SnGeSb4Se4Te4 (space group Cm, No. 8)
functional: optB88-vdW
mixing energy relative to GeSb2Se2Te2 and SnSb2Se2Te2 in the R3m structure: 0.497 meV/atom